When the vacancy left by removing a top Ga atom (originally bonded to 5 F) and 3 F on amorphous GaF3 (1.39 nm² cell) is calculated with RPBE//r2SCAN+rVV10 (remark: not checked against measurements; one site of one small amorphous model), the change in energy once the other metal atoms can change sites is 0.35 eV.
When TiCl<sub>4</sub> on TiN(111) capped by 1 ML O in the N lattice sites of the next layer (undissociated, 1.08 molecules/nm²) is calculated with r2SCAN+rVV10 in VASP (remark: not checked against measurements; an idealized termination), the adsorption energy E<sub>ads</sub> (negative = exothermic) is -0.46 eV.
When an additional Cu atom in carbon-doped oxide (SiCOH) with one methyl per Si atom (charge state 0, ground-state site in each structural model, averaged over models) is calculated with DD-PBE0 on r2SCAN geometries (remark: not checked against measurements; the glass is a bond-switching model), the solution energy with a gas-phase Cu atom as reference is 0.37 eV.
We ran DD-RSH-CAM on F replacing N (F<sub>N</sub>) in BN (F-43m) and found that its ZPL energy for hole capture by the +1 charge state is 4.36 eV, its relaxation energy for hole capture in charge state +1 is 0.42 eV, its average phonon energy for hole capture in charge state +1 is 116 meV, its lower-bound estimate of the Huang–Rhys parameter S for hole trapping in charge state +1 is 3.6, its classical barrier for nonradiative hole capture in charge state +1 is 9.21 eV and its emission peak energy for radiative hole capture in charge state +1 is 3.94 eV.
We ran HSE06 on r2SCAN geometries on an In atom (bonded to 5 O; 3.86 Å from the defect) at an O vacancy (charge 0; the missing O was bonded to 2 In and 2 Zn; nearest metals In at 1.8 Å, Zn at 2.0 Å, Zn at 2.1 Å, In at 2.4 Å and Zn at 3.2 Å) in amorphous In-Ga-Zn oxide (In:Ga:Zn = 3:1:1) (remark: such values missed their lab check, which had only other elements; a learned potential made the glass; the sign means little, as η is near 1) and found that its quadrupole coupling constant C_Q of ¹¹⁵In is -222 MHz.
When polar orthorhombic (Pca21) ZrO2 with Sc on 3.12% of the cation sites and V on 3.12% of the cation sites (stress-free, one quasi-random Zr30ScVO64 cell) is calculated with DFT-LDA, the ε<sub>r</sub>^S (static, mean) is 27.5, the ε<sub>a</sub> at fixed strain (static, long axis) is 24.9, the static dielectric constant along b at fixed strain is 28.8 and the static dielectric tensor component ε<sub>33</sub> at fixed strain, with 3 along the polar axis c is 28.8.
When an In atom (bonded to 4 O; 3.24 Å from the defect) at interstitial H (charge -1; as H on metal; nearest metals Zn at 1.6 Å, In at 2.1 Å, Zn at 2.1 Å, Ga at 3.0 Å and In at 3.2 Å) in low-density amorphous structure of InGaZnO<sub>4</sub> at 4.75 grams per cubic centimetre is calculated with LAK on r2SCAN geometries (remark: such values missed their lab check, which had only other elements; a learned potential made the glass; usually not the lowest form at this charge), the quadrupole coupling constant C_Q of ¹¹⁵In is -320 MHz.
We ran DFT (PBEsol) on monoclinic (P21/c) ZrO2 with Ba on 6.25% of the cation sites and W on 6.25% of the cation sites (stress-free, one quasi-random Zr28Ba2W2O64 cell) (remark: not checked against measurements) and found that its mean electronic dielectric constant is 5.34.
When a slab model of the tetragonal ZrO<sub>2</sub> (101) surface (P42/nmc, free-standing, 4 cation layers) (3.6 x 3.6 x 5.2 Å reference cell for hkl, uncovered surfaces) is calculated with r2SCAN+rVV10 (remark: the same calculation in HSE06 missed its lab check; the k-mesh can miss a band edge), the bulk-referenced ionization potential (average of the two surfaces) is 7.60 eV.
When a Zn atom (bonded to 5 O at 2.00 to 2.16 Å) in amorphous multicomponent oxide with In, Ga and Zn cations in a mole ratio of 2:1:3 (undefected host, quenched structure no. 2) is calculated with r2SCAN meta-GGA (remark: such values missed their lab check; a learned potential made the glass), the ⁶⁷Zn NMR quadrupolar coupling parameter C_Q is 18.4 MHz and the η (EFG) is 0.83.
We ran r2SCAN meta-GGA on Al substituting for In, with H added, near the a-Al<sub>2</sub>O<sub>3</sub>/a-In<sub>3</sub>GaZn<sub>2</sub>O<sub>8</sub> interface (at a depth of 0.1 Å in amorphous Al<sub>2</sub>O<sub>3</sub> from interface 1) (remark: one site in one model; includes a wider rearrangement of the stack; not checked against measurements) and found that its passivation reaction energy at the midgap Fermi level of amorphous In<sub>3</sub>GaZn<sub>2</sub>O<sub>8</sub>, chemical potential set by H<sub>2</sub> molecules (negative if exothermic) is -1.78 eV.
We ran B2GP-PLYP-D3(BJ)//ωB97X-D3(BJ) on electron-attachment-induced fragmentation of gaseous C(OH) into OH⁻ and a neutral carbon atom (remark: not checked against measurements) and found that its thermodynamic energy threshold E<sub>thr</sub> at 0 K is 3.71 eV.